According to PBE, a neutral P vacancy in cristobalite-type BPO4 [I-4] (48-atom cell) has a net spin magnetization integrated over the cell of 5 μB and a largest atomic spin magnetic moment of 0.771 μB.

According to PBE, the N_{O} defect in t-hafnia (25% N doping, -2% biaxial strain in the (001) plane) (remark: doubtful: the moment doesn't fit the electron count, so bands are partly filled on this k-mesh) has a net spin magnetization integrated over the cell of 0.645 μB and a largest atomic spin magnetic moment of 0.209 μB.

At the PBE+U level, the neutral Vac_{Li} defect (site 2 of 3) in Li4MoCrO8 [Amm2] (supercell size: 28 atoms) shows a net spin magnetization integrated over the cell of 0.965 μB and a largest atomic spin magnetic moment of 0.183 μB.

According to WC, the neutral Vac_{Sc} defect (site 1 of 3) in YSc2N3 [C2/m] (supercell size: 24 atoms) (remark: doubtful: the moment doesn't fit the electron count, so bands are partly filled on this k-mesh) has a net spin magnetization integrated over the cell of 1.877 μB and a largest atomic spin magnetic moment of 0.251 μB.

At the AM05 level, the neutral Vac_{Si} defect (site 1 of 2) in SnSi3O8 [Immm] (supercell size: 48 atoms) (remark: doubtful: the moment doesn't fit the electron count, so bands are partly filled on this k-mesh) shows a net spin magnetization integrated over the cell of 3.052 μB and a largest atomic spin magnetic moment of 0.364 μB.

According to PBEsol, the Sb_{Si} defect in nickel orthosilicate [Fd-3m] (site fraction 1/4) (remark: doubtful: the moment doesn't fit the electron count, so bands are partly filled on this k-mesh) has a net spin magnetization integrated over the cell of 15.11 μB and a largest atomic spin magnetic moment of 1.512 μB.

At the HSE06 level, the I_{Se} defect (site 1 of 3) in Mo2SSe3 [P-6m2] (x_I = 16.7%) (remark: doubtful) shows a net spin magnetization integrated over the cell of 0.040 μB and a largest atomic spin magnetic moment of 0.030 μB.

At the PBEsol level, the Cd_{Al} defect in LuAP [R3c] (x_Cd = 25%) shows a net spin magnetization integrated over the cell of 0.998 μB and a largest atomic spin magnetic moment of 0.098 μB.

According to HSEsol, the N_{C} defect in Al2CS [R3m] (at a (0001) biaxial strain of -2% (ordered structure's axes), site fraction 1/7) (remark: doubtful) has a net spin magnetization integrated over the cell of 0.000 μB and a largest atomic spin magnetic moment of 0.000 μB.

According to PBE, the neutral N_{i} defect in In5BN6 [Cm] (supercell size: 36 atoms) has a net spin magnetization integrated over the cell of 0.926 μB and a largest atomic spin magnetic moment of 0.252 μB.

According to r²SCAN, the neutral Vac_{Al} defect in YInAlN3 [P3m1] (supercell size: 24 atoms) has a net spin magnetization integrated over the cell of 3 μB and a largest atomic spin magnetic moment of 0.426 μB.

According to PBEsol, the Fe_{Pt} defect (next to 2 S and 2 Te) in PdPt3S3Te [Pm] (x_Fe = 16.7%) (remark: doubtful: the moment doesn't fit the electron count, so bands are partly filled on this k-mesh) has a net spin magnetization integrated over the cell of 3.719 μB and a largest atomic spin magnetic moment of 2.740 μB.

At the PBE level, the Si_{B} defect in calcite-type aluminum orthoborate [R-3c] (site fraction 1/8) shows a net spin magnetization integrated over the cell of 1 μB and a largest atomic spin magnetic moment of 0.313 μB.

According to PBEsol, Al substituting for Sn (site 1 of 2) in MgCdSn2O6 [R3] (1 in 8) has a net spin magnetization integrated over the cell of 1 μB and a largest atomic spin magnetic moment of 0.094 μB.

At the SCAN level, a neutral Sb vacancy (site 3 of 3) in Al2AsSb [P1] (24-atom cell) (remark: doubtful: the moment doesn't fit the electron count, so bands are partly filled on this k-mesh) shows a net spin magnetization integrated over the cell of 0.664 μB and a largest atomic spin magnetic moment of 0.081 μB.

At the r2SCAN+D3(BJ) level, a neutral S vacancy (site 2 of 5) in Hf3S5Se [P3m1] (36-atom cell) (remark: doubtful: the moment doesn't fit the electron count, so bands are partly filled on this k-mesh) shows a net spin magnetization integrated over the cell of 1.21 μB and a largest atomic spin magnetic moment of 0.155 μB.